First-principles data

r²SCAN run on L12 PtNi3 (Pm-3m, #221), -2% (110) biaxial strain finished: net magnetization = 0.70 Bohr magnetons per atom [experimental value: unstrained PtNi3 (Cu3Au type (L1_2), ordered, Pm-3m): saturation moment per atom = 0.38 μB (annealed, ordered; extrapolated to 0 K)]
r2SCAN+D3(BJ) run on ZrS2 (R-3m) finished: cell volume per atom = 23.2 Å³ per atom
LDA run on Al2 Nb1 Ni1 (P4/mmm, #123) finished: calculated VBM–CBM gap = 0.00 eV
r²SCAN run on La1 O4 Sr1 (Cm, #8), +0.75% (100) biaxial strain (remark: without LO-TO splitting) finished: highest phonon wavenumber at q = 0 (without LO–TO splitting) = 1025 cm⁻¹
HSE06 run on Co1 In4 Ir1 Sr2 (Amm2, #38) finished: electronic density of states near the Fermi level (within about 0.4 eV) = 0.507 states/eV per atom, frequency of the highest optical mode at Γ in the computed cell = 172.7 cm⁻¹, mixing energy relative to SrIrIn2 and SrCoIn2 in the Cmcm structure = 5.784 meV/atom
rev-vdW-DF2 run on Hf2 S3 Se5 Zr2 (P3m1, #156), -1.5% (0001) biaxial strain finished: E_strained − E_unstrained = 5.023 meV/atom, average in-plane stress (σ_xx + σ_yy)/2 (tensile > 0) = -2.170 GPa
rVV10 run on Se2 Te6 Ti1 Zr3 (P2/m, #10), -1% (001) biaxial strain (remark: without LO-TO splitting) finished: highest phonon wavenumber at q = 0 (without LO–TO splitting) = 230 cm⁻¹
HSE06 run on Ag1 Ca1 Cd1 La1 (P4mm, #99) finished: cell volume per atom = 28.6 Å³ per atom